At the AM05 level, NbTaLuLaO8 (P2) (biaxially strained by +2% in the (010) plane, cell otherwise fixed) shows a mean electron effective mass of 2.45 m_e.
According to PBE, the tin lead germanide SnPbGe2 (Pmm2) (+1.6% strain applied along the [001] axis) has a density of states within about 0.2 eV of the Fermi level of 0.214 states/eV per atom, a mean Fermi velocity of 5.621 10⁵ m/s, an energy relative to the unstrained cell of 0.861 meV/atom and a uniaxial stress, positive in tension of 0.595 GPa.
According to LDA, molybdenum monocarbide (P3m1) (-1.5% isotropic strain within the (0001) plane) (remark: doubtful: the average over energy may be far from the value at the Fermi level itself, and can even change the other way) has a density of states within about 0.4 eV of the Fermi level of 0.426 states/eV per atom.
According to PET-OMAD-S (machine-learned potential), the lutetium scandium silicide Lu2Sc2Si3 (P-6m2) has a bulk modulus of 67 GPa.
At the rSCAN level, SnSSe (R3m) shows a theoretical smallest direct gap of 0.887 eV.
At the r2SCAN level, the lithium palladium hydride Li2PdH4 (I4/mmm) shows a mean electron effective mass of 0.35 m_e.
According to MACE-MPA-0 (machine-learned potential), sodium tetrahydridogallate (P42/nmc) has a lowest optical phonon at the zone centre (negative if imaginary) of -350.5 cm⁻¹.
According to MACE-MPA-0 (machine-learned potential), Fe2AlO4 spinel (Fd-3m) (+3.6% shear strain between [001] and [110]) has an energy relative to the unstrained cell of -2.983 meV/atom and a shear stress of 1.149 GPa.
According to LDA, Ga2Se2Te (R-3m) has a density of states within about 0.2 eV of the Fermi level of 0.292 states/eV per atom.
According to PET-OMAD-S (machine-learned potential), Pb3SeTe2 (P-3m1) has a formation energy of -0.4 eV/atom.
According to PET-MAD-S 1.6 (machine-learned potential), HgTe2I (Pmma) (remark: without LO-TO splitting) has a highest zone-center phonon frequency of 191 cm-1.
According to PBE, ordered In0.25Sc0.75N (P4/mmm) has an elastic constant C33 of 316.4 GPa, an elastic constant C44 of 139.1 GPa, a Poisson's ratio (Hill average) of 0.219, a longitudinal speed of sound in a polycrystal of 8.225 km/s, a transverse speed of sound in a polycrystal of 4.932 km/s and an elastic Debye temperature of 710.8 K.